SrZnSn [P-6m2] by DFT (r2SCAN) → density of states within about 0.2 eV of the Fermi level 0.365 states/eV per atom
PbCd4S5 [I4/mmm], lattice parameters set to PbCd4Se5 values by hybrid DFT (HSE06) → density of states within about 0.2 eV of the Fermi level 0.020 states/eV per atom
Fe2Pd3Ni3 [Pmmm], biaxially strained by -3% in the (001) plane by DFT-PBEsol → density of states within about 0.2 eV of the Fermi level 0.829 states/eV per atom, spin polarisation near the Fermi level -61.01 %, largest spin moment on one atom 3.035 μB, magnetocrystalline anisotropy (positive for an easy axis) 0.045 meV/atom, magnetocrystalline anisotropy per volume (positive for an easy axis) 0.596 MJ/m³, orbital moment of the most magnetic element 0.064 μB
IrNiSi [P4/nmm] by DFT-PBEsol → density of states within about 0.2 eV of the Fermi level 0.782 states/eV per atom
CaYAg2Sn2 [P-3m1] by rev-vdW-DF2 → density of states within about 0.2 eV of the Fermi level 0.463 states/eV per atom
TiMnTe4 [C2/m], biaxially strained by +1.6% in the (100) plane by MS0 → density of states within about 0.2 eV of the Fermi level 0.378 states/eV per atom, spin polarisation near the Fermi level 56.76 %, largest spin moment on one atom 3.621 μB
ScNiBi2 [P4/nmm] by DFT (r2SCAN) → density of states within about 0.2 eV of the Fermi level 0.587 states/eV per atom
DyAgCu4 [F-43m] by hybrid DFT (HSE06) (remark: doubtful: the run may have ended in a false, metastable or unconverged electronic or spin state) → density of states within about 0.2 eV of the Fermi level 0.687 states/eV per atom, spin polarisation near the Fermi level -25.00 %, largest spin moment on one atom 4.513 μB